HSE06 predicts that n = 2 Ruddlesden–Popper Sr<sub>3</sub>Ti<sub>2</sub>O<sub>7</sub> ((001)-plane biaxial strain: -0.8%) has a calculated minimum direct band gap of 3.745 eV.
evGW0@r²SCAN gives Na2Ga2O2SSe [Pm] (+1% biaxial strain in the (001) plane) a calculated minimum direct band gap of 4.588 eV.
LDA+SOC gives tetragonal ordered Ga<sub>0.75</sub>Al<sub>0.25</sub>P [P-4m2, tetragonal] ((001)-plane biaxial strain: -0.75%) a calculated minimum direct band gap of 1.489 eV.
HSE06 gives rhombohedral Ag<sub>3</sub>AuTeSe [R3, rhombohedral] ((0001)-plane biaxial strain: +0.8%) a calculated minimum direct band gap of 1.513 eV, an elastic strain energy of 0.801 meV atom⁻¹ and an average of the two in-plane principal stresses (tension taken as positive) of 0.628 GPa.